Calculated properties

* amorphous SiO₂ bearing 2.1 trimethylsiloxy (OSiMe3) groups and 2.1 OH groups per nm², one impact of a neutral 25 eV Ar atom, incident along the normal, on a line that passes 1.65 Å from H 1.5 Å above the top and 0.92 Å from O 1.2 Å below the top, slab at 0 K, depths below the host's highest atom, negative above it: r²SCAN molecular dynamics (remark: the total energy wasn't well conserved; one trajectory, not a mean; a learned potential made the glass) kinetic energy of the substrate at t = 1.2 fs 0.00 eV, kinetic energy of the substrate at t = 7.1 fs 0.00 eV, kinetic energy of the substrate at t = 13 fs 0.01 eV, kinetic energy of the substrate at t = 19 fs 0.09 eV, kinetic energy of the substrate at t = 25 fs 0.43 eV, kinetic energy of the substrate at t = 31.1 fs 0.75 eV
* amorphous InGaZnO4 (cooled at 270 K/ps), O vacancy with one H 3.7 Å away (charge 0; as H on metal; the missing O was bonded to 2 In and 1 Ga; the metals nearest to the vacant site are In at 2.0 Å, Zn at 2.2 Å, Zn at 2.6 Å, Zn at 2.7 Å and Ga at 2.9 Å): HSE06 on r²SCAN geometries (remark: not checked against measurements; a learned potential made the glass; it may ionize in a larger cell) second-moment width √M2 of the full In, Ga and H ESR hyperfine envelope 649.8 mT, root-mean-square width of the entire electron spin resonance spectrum arising from indium, gallium and hydrogen hyperfine interactions (neglecting the nucleus that broadens it most) 12.4 mT, participation ratio (PR) of the spin density as a fraction of a roughly 170-atom cell 0.025
* β-phase Si₃N₄ (0001) surface with areal densities of 6.0 NH₂/nm² and 6.0 NH/nm², band of the twist of NH2 bonded to Hf and Si (mixed with the rock of NH2 bonded to Hf and Si; the lower in wavenumber of 2 such; one mode per cell) at the reacting site before the step N-HfCl2(NH2)* + NH3 → N-HfCl(NH2)2* + HCl (earlier: HfCl4 binds at N-H and loses Cl as HCl, then NH3 replaces the grafted group's Cl with NH2, releasing HCl), 1.5 nm² cell: GGA-PBEsol (remark: not checked against measurements; rough, from few k-points) IR intensity per cell summed over both in-plane directions 46 km/mol
* bare Mo(110), band of the symmetric Mo-C stretch of CH bonded to two C and two Mo (mixed with the Mo-C stretch of CH bonded to two C and Mo; skeletal bend at CH bonded to two C and two Mo; one mode per cell) at the reacting site after the step RuCp2 → Ru(C5H5)* + C5H5*, 1.1 nm² cell: GGA-PBEsol (remark: such values missed their lab check in r2SCAN+rVV10; the product may have lower forms) harmonic frequency 371 cm⁻¹
* CdTe (F-43m) with P on 1.56% of the Te sites (2.3×10²⁰ cm⁻³), periodic array of neutral dopants, at the undoped r2SCAN+rVV10 lattice, site symmetry -43m: r2SCAN meta-GGA (remark: not checked against measurements) average bond length around P 2.501 Å, P off-center displacement 0.00 Å, mean nearest-neighbour distance at the substitution site in the pristine host 2.822 Å
* amorphous In-Ga oxide (In:Ga = 1:2), O atom (bonded to 1 In and 2 Ga; 3.32 Å from the defect) at an O vacancy (charge +2; the missing O was bonded to 3 Ga; nearest metals Ga at 2.1 Å, Ga at 2.4 Å, Ga at 2.5 Å, In at 3.2 Å and Ga at 3.3 Å): r2SCAN meta-GGA (remark: such values missed their lab check; a learned potential made the glass) ¹⁷O NMR quadrupolar coupling parameter C_Q 4.18 MHz, electric-field-gradient (EFG) asymmetry η 0.84
* amorphous oxide of In and Ga in the atomic ratio 1:5, O atom (of a hydroxyl; neighbours Ga at 1.88 Å (which has 5 O), Ga at 1.88 Å (4 O); H at 0.971 Å; 0.97 Å from the defect) at interstitial H (charge +1; as a hydroxyl; nearest metals Ga at 2.4 Å, Ga at 2.5 Å, Ga at 2.7 Å, Ga at 2.7 Å and In at 3.5 Å), 1 eV broadening, energy scale calibrated to ZnO's measured peak: r²SCAN with half a core hole (remark: such values missed their lab check; a learned potential made the glass; includes a lasting rearrangement of the glass) oxygen K-edge photoabsorption onset (defined by σ reaching 0.25 Mb) 535.27 eV, O K-edge XAS centroid (528–548 eV) 540.63 eV, photon energy at the only peak of the oxygen K-edge X-ray absorption spectrum 539.8 eV
* Si(100)-(2×1):H with one H bonded to each Si of every dimer, band of the antisymmetric C-H stretch of CH3 bonded to O (4 modes per cell) at the reacting site after the step Si-H* + SiPh(OMe)3 → Si-SiPh(OMe)2* + MeOH, 1.2 nm² cell: r²SCAN+rVV10 (remark: the product may have lower forms) average length of the stretching bonds 1.094 Å, Cartesian harmonic force constant k coupling the two atoms along their bond 29.5 eV/Å²
* a-InGaZnO (In:Ga:Zn = 1:4:1), Ga atom (bonded to 4 O; 3.33 Å from the defect) at an O vacancy holding two H (charge 0; as two H on metals; the missing O was bonded to 3 Ga and 1 Zn; nearest metals Ga at 1.7 Å, Ga at 2.0 Å, Ga at 2.4 Å, Zn at 2.7 Å and Ga at 3.5 Å): r2SCAN meta-GGA (remark: not checked against measurements; a learned potential made the glass; with the core hole its sign may differ) initial-state ΔBE(Ga 1s) vs. the Ga mean in the defect-free film -0.43 eV, initial-state Ga 1s core-level binding energy shift relative to the same atom in the defect-free structure 0.08 eV
* gaseous LaCl2(PMe3), name: dichloro(trimethylphosphine)lanthanum: ωB97M-V//ωB97X-D3(BJ) (remark: not checked against measurements) first adiabatic ionization energy 4.86 eV
* homogeneous gas-phase protolytic reaction between W(NH₂)Br₄ and NH₃ producing W(NH₂)₂Br₃ and HBr: r²SCAN-D4 on a saddle from the learned potential OrbMol-v2 (remark: not checked against measurements; DFT didn't confirm this saddle; strong spin-orbit coupling is left out) electronic energy of the doublet transition state relative to the separated reactants 19.0 kJ mol⁻¹
* amorphous oxide of In and Ga in the atomic ratio 1:1, Ga atom (bonded to 4 O at 1.79 to 1.94 Å), defect-free, quenched sample 6: LAK on r²SCAN geometries (remark: such values missed their lab check; a learned potential made the glass) ⁷¹Ga C_Q -27.8 MHz
* V_Ga + 2H complex near the amorphous Al₂O₃/amorphous InGaZnO₄ interface, 2.2 Å into the amorphous InGaZnO4 from interface 1: HSE06 hybrid DFT (remark: one site in one model; a metastable level; the glass itself may hold the carrier; includes a wider rearrangement of the stack; this method missed its lab check) (+2/+1) charge transition level above the a-InGaZnO₄ VBM 0.68 eV, (+1/0) charge transition level above the a-InGaZnO₄ VBM 2.11 eV
* the gas-phase ligand exchange RuHCl3 + AlH3 → RuH2Cl2 + AlH2Cl: ωB97M-V//ωB97X-D3(BJ) (remark: not checked against measurements; a ground state's spin is unsure) reaction enthalpy ΔHr (298 K) -163.3 kJ mol⁻¹, molar Gibbs energy change on reaction at 100 °C and a pressure of 1 bar -173.6 kJ mol⁻¹, molar Gibbs energy change on reaction at 200 °C and a pressure of 1 bar -176.6 kJ mol⁻¹, molar Gibbs energy change on reaction at 300 °C and a pressure of 1 bar -179.7 kJ mol⁻¹, molar Gibbs energy change on reaction at 400 °C and a pressure of 1 bar -182.9 kJ mol⁻¹
* Zr-site Ir in amorphous Zr₄₁Si₁₁N₄₈, mean over sites: r2SCAN meta-GGA (remark: not checked against measurements; a learned potential made the glass; some hops don't start from their lowest state; only 1 site gave a value; sites were chosen for an easy hop of the host's atom) vacancy binding energy, Eb, with a neighbouring Zr vacancy (positive if attractive) -1.47 eV, vacancy-assisted diffusion activation energy measured from the Zr self-diffusion value (difference of migration barriers, less the binding to the vacancy) -0.82 eV
* reaction Mo((CH3)3CN)2* → Mo(CH3C(CH2)(CH3)N)((CH3)3CN)* + H* on Si-terminated Mo5Si3(110): RPBE//rev-vdW-DF2 (remark: this method puts whole depositions too far uphill) reaction energy for separately adsorbed reactants and products -0.65 eV
* reaction NH3* + O* → NH2* + OH* on Ir(111) precovered with 6.8 CN per nm², 1.03 nm² cell: RPBE//rev-vdW-DF2 (remark: not checked against measurements; the layer rearranges into a higher form than its reference, and a lower one may exist; the search may have missed a lower arrangement of the layer) reaction energy for separately adsorbed reactants and products 1.13 eV
* F diffusion along the Σ7 (321)[-111] symmetric tilt grain boundary in bcc W: GGA-PBEsol (remark: the same calculation in r2SCAN missed its lab check) energy of substitutional F relative to the lowest-energy F configuration there 0.99 eV, E(F_i) − E(most stable F state there) 0.00 eV
* gaseous Sb(tBu)Cl2⁺, doublet, cation of: (tert-butyl)dichloroantimony: ωB97X-D3(BJ) center–ligand internuclear distance R(Sb–C) 2.453 Å, center–ligand internuclear distance R(Sb–Cl) 2.276 Å, smallest angle subtended at antimony by its carbon and chlorine neighbours 99 deg, largest carbon–antimony–chlorine bond angle 100 deg, θ(Cl–Sb–Cl) 99 deg
* interstitial H in non-crystalline In-Ge oxide of metal ratio In:Ge = 5:1: r2SCAN meta-GGA (remark: a learned potential made the glass; not checked against measurements; some of its traps are shallow in r2SCAN, and may ionise in a larger cell) std. dev. across sites of the relative energy of OH with two neighboring trapped electrons vs. the hydride (charge -1) 0.41 eV
* amorphous In-Ga-Zn oxide (In:Ga:Zn = 2:3:1), O atom (bonded to 3 In; 2.86 Å from the defect) at an O vacancy (charge 0; the missing O was bonded to 1 In and 2 Ga; nearest metals In at 1.6 Å, Ga at 1.8 Å, Ga at 2.1 Å, In at 2.9 Å and In at 3.6 Å): LAK on r²SCAN geometries (remark: such values missed their lab check; a learned potential made the glass) ¹⁷O NMR quadrupolar coupling parameter C_Q 5.39 MHz
* europium-doped ZrO₂ in the polar Pca2_1 phase, Eu on 6.25% of cation sites with compensating V_O on 1.56% of O sites, stress-free, one quasi-random Zr30Eu2O63 cell, uniform polarization reversal through the tetragonal structure: r2SCAN meta-GGA (remark: the same calculation in r2SCAN+rVV10 missed its lab check; real films switch at far lower fields) intrinsic Ec from the steepest slope of the path (forward) 5.9 MV/cm, Ec (intrinsic, max. path slope, backward) 4.1 MV/cm
* amorphous oxide of In and Zn in the atomic ratio 1:3, In atom (bonded to 6 O at 2.13 to 2.27 Å), defect-free, quenched sample 6: r²SCAN with semicore states (remark: such values missed their lab check, which had only other elements; a learned potential made the glass) C_Q (e²qQ/h) of ¹¹⁵In -133 MHz
* diffusion of the interstitial F along the Σ5 (310)[001] symmetric tilt grain boundary in L12 Al3Sc: RPBE (remark: not checked against measurements; may depend on the cell's width) migration barrier Em, [001] direction 0.72 eV, minimum migration barrier over directions, relative to the bulk value 0.22 eV, migration barrier in the easiest direction minus the bulk's, plus the segregation energy -1.07 eV
* Si-Si bond breaking in SiF-Si by HF₂⁻/NH₄⁺ in water, corner site, ten-atom Si cage with H termination, (111)-face cluster model, 3 further explicit waters, etchant at 1 mol/L, its parts already together, associative path: LC-ωPBE-D3(BJ)/SMD//B3LYP-D4 (remark: this method missed its lab check; no saddle was found, so a constrained structure stands in for it) Gibbs energy change from the separated reactants to transition state 2 (Si–Si bond scission) at 25 °C 108.0 kJ mol⁻¹
* wurtzite GaN [P63mc], Mn on Ga's site next to Zn on Ga's site, charge -1, spin 2, about Cs symmetry, nucleus: Ga with 4 N at 1.92 to 1.96 Å, 3.16 Å from the atom with the most spin, mean of 2 alike: DD-PBE0 on HSE06 geometries (remark: the isotropic part lacks core polarization) A_iso(⁶⁹Ga) 10.8 MHz, axial hyperfine coupling constant b of ⁶⁹Ga (with A∥ = a + 2b) 0.75 MHz
* anatase TiO₂ [I4₁/amd], Mn_{Ti} center, net spin 3 μB at charge 0 and 4 μB at charge -1: r2SCAN meta-GGA (remark: such energies were too low in their lab check) E_abs for electron photoemission to the conduction band from q = -1 (vertical) 1.28 eV
* 4H-SiC, As_{Si}–B_{C} pair, in its lowest form at each charge: HSE06 hybrid DFT (remark: not checked against measurements) algebraically smallest eigenvalue of Pij, the elastic dipole tensor, in the 0 charge state (positive if the crystal expands) 9.1 eV, median of the three elastic dipole tensor eigenvalues for the defect with charge 0 (positive when the crystal tends to expand) 9.8 eV, highest principal component of the elastic dipole tensor, P_max (charge state 0, positive for expansion of the host) 10.0 eV
* a-InGaZnO (In:Ga:Zn = 4:2:3), O atom (bonded to 2 In and 2 Zn; 2.78 Å from the defect) at an O vacancy holding one H (charge -1; as H on metal; the missing O was bonded to 1 In, 1 Ga and 2 Zn; nearest metals Zn at 1.6 Å, Ga at 1.7 Å, Zn at 2.0 Å, In at 2.6 Å and Zn at 3.2 Å): r2SCAN meta-GGA (remark: such values missed their lab check; a learned potential made the glass; it may ionize in a larger cell; metals trap two of the electrons, and in HSE06 such forms are almost never as stable as charge +1) ¹⁷O NMR quadrupolar coupling parameter C_Q -3.38 MHz, electric-field-gradient (EFG) asymmetry η 0.73
* bimolecular gas-phase exchange MoO₂F₂ + BCl₃ → MoO₂ClF + BCl₂F: ωB97M-V//ωB97X-D3(BJ) (remark: not checked against measurements) activation enthalpy at 298 K relative to the separated reactants on the singlet surface 9.2 kJ mol⁻¹
* gaseous Ga2(C7H10F6NO2)2(Me)4 in the saturated vapor over solid Ga2(C7H10F6NO2)2(Me)4 (C7H10F6NO2 has SMILES COCCNCC([O-])(C(F)(F)F)C(F)(F)F), molecular crystal, space group P21/c, 2 formula units per primitive cell, hypothetical packing copied from the In analogue: rev-vdW-DF2 (remark: this method missed its lab check on differences between like compounds; melting and decomposition are ignored; this method overstates metal-organics' vapor pressures, on average over tenfold; the molecule's bonds changed as the crystal relaxed, so its structure may be wrong; the molecule's bonding changes as it leaves the crystal; this functional's sublimation energies depend on the pseudopotentials) mol. frac. at temp. where VP is 1 Torr 7.4e-09
* reaction 5 Ti(CH3)2Cp2(g) + 12 SiHCl3(g) → Ti5Si3(s) + 9 SiCl4(g) + 10 CpH(g) + 5 C2H4(g) + 6 H2(g): optB88-vdW//rev-vdW-DF2 (remark: this method missed its lab check, putting depositions too far uphill) reaction energy (electronic) 9.28 eV, free energy change of the reaction at 200 °C, 1 bar of each gas 0.34 eV, free energy change of the reaction at 300 °C, 1 bar of each gas -1.36 eV, free energy change of the reaction at 400 °C, 1 bar of each gas -3.01 eV